[PET-OMAD-S (machine-learned potential)] Y2InAlN4 (space group No. 10): lowest zone-center optical phonon frequency (negative if imaginary) = -47.68 cm-1
[DFT (PBEsol)] HgZnS2 (space group No. 186): lowest zone-center optical phonon frequency (negative if imaginary) = 24.27 cm-1
[PET-OMat-S (machine-learned potential)] spinel magnesium thioaluminate: lowest zone-center optical phonon frequency (negative if imaginary) = 130.8 cm-1
[r²SCAN+D3(BJ)] carbon (space group No. 227), -1% biaxial strain in the (111) plane: lowest zone-center optical phonon frequency (negative if imaginary) = 1337 cm-1